{"formula": "monoclinic Sr₂Mg₂Pd", "sg": "C2/c", "xc": "r2SCAN", "resistivity times mean free path along worst axis [×10⁻¹⁶ Ω m²]": 34.0}
{"formula": "monoclinic Mo₃SeCl₇", "sg": "Cm", "xc": "r2SCAN+U+rVV10", "electron mass within layers [m_e]": 11, "electron density of states mass [m_e]": 8.4, "effective density of conduction states at 300 K [per cm³]": 6.1e+20, "distance to the next conduction band of its spin [eV]": 0.00, "hole mass [m_e]": 32, "hole mass within layers [m_e]": 28}
{"formula": "tetragonal Sc₄PdAl₃", "sg": "P4/mmm", "xc": "r2SCAN", "mean Bader charge (Sc) [e]": 1.38, "mean Bader charge (Pd) [e]": -1.77, "mean Bader charge (Al) [e]": -1.25}
{"formula": "monoclinic SrInF₅", "sg": "C2/c", "xc": "r2SCAN", "elastic constant (C11) [GPa]": 150, "elastic constant (C12) [GPa]": 19.8, "elastic constant (C13) [GPa]": 51.4, "elastic constant (C22) [GPa]": 115, "elastic constant (C23) [GPa]": 48.9, "elastic constant (C33) [GPa]": 96.3}